DFT results

tetragonal CoNiAu<sub>2</sub>Sn<sub>8</sub> (I4/mmm, No. 139); HSE06 (remark: doubtful); mixing enthalpy with respect to P4/mmm NiAuSn<sub>4</sub> and P4/mmm CoAuSn<sub>4</sub> -0.818 meV/atom